Calculated properties

Co2Pt2Cu3 (C2/m), (100) surface, 10.2 Å film by PBEsol => magnetic moment 0.6 μ_B/atom